## bare Cu(111) surface, W atom (bonded to 4 N) of intact adsorbed W(NtBu)2(NMe2)2, surface coverage 0.67 nm⁻²
r2SCAN ΔSCF on r2SCAN+rVV10 geometries results
remark: not checked against measurements; less sure for a transition metal in a compound
core-level W 4f7/2 binding-energy shift (relative to W bonded to 4 N in gaseous W(NtBu)2(NMe2)2, after adding the adsorbate-free surface's work function): -0.13 eV
initial-state part of the W 4f7/2 shift (relative to W bonded to 4 N in gaseous W(NtBu)2(NMe2)2, after adding the adsorbate-free surface's work function): 2.07 eV
final-state (screening) part of the W 4f7/2 shift (relative to W bonded to 4 N in gaseous W(NtBu)2(NMe2)2, after adding the adsorbate-free surface's work function): -2.20 eV

## bare (010) surface of NiSi (space group Pnma, b < a and b < c), W atom (bonded to 5 Cl, and to 2 Si and 2 Ni of the surface) of intact adsorbed WCl5, surface coverage 0.89 nm⁻²
RPBE ΔSCF on r2SCAN+rVV10 geometries results
remark: not checked against measurements; the thin slab distorts; the surface is metastable, as it has a lower form; at best metastable, as a reacted form is lower; about the mean of a spin-split line; less sure for a transition metal in a compound
work-function-corrected W 4f7/2 binding energy shift vs. W with 6 bonded F neighbours in WF6 vapour (Φ of the adsorbate-free surface added): -8.66 eV

## clean TiN(100) slab, W atom (in F4W; bonded to 4 F, and to N and 2 Ti of the surface) of the adsorbed product of the step WF5* → WF4* + F* (earlier: WF6 dissociates at its bond to F), surface coverage 0.86 nm⁻²
PBEsol ΔSCF on r2SCAN+rVV10 geometries results
remark: not checked against measurements; the product may have lower forms; less sure for a transition metal in a compound
work-function-corrected W 4f7/2 binding energy shift vs. W with 6 bonded F neighbours in WF6 vapour (Φ of the adsorbate-free surface added): -10.02 eV

## bare W(110), W atom (in Cl3W; bonded to 3 Cl, and to 4 W of the surface) of the adsorbed product of the step WCl4* → WCl3* + Cl* (earlier: WCl5 dissociates at its bond to Cl), coverage 0.88 per nm²
r2SCAN ΔSCF on r2SCAN+rVV10 geometries results
remark: not checked against measurements; the product may have lower forms; less sure for a transition metal in a compound
work-function-corrected W 4f7/2 binding energy shift vs. W with 6 bonded F neighbours in WF6 vapour (Φ of the adsorbate-free surface added): -9.63 eV
initial-state W 4f7/2 binding energy shift (vs. W bound to 6 F in gaseous WF6, work function of the adsorbate-free surface added): -5.22 eV
final-state (FS) term of the W 4f7/2 CLS (ref. W bound to 6 F in WF6 gas, adsorbate-free surface WF added): -4.41 eV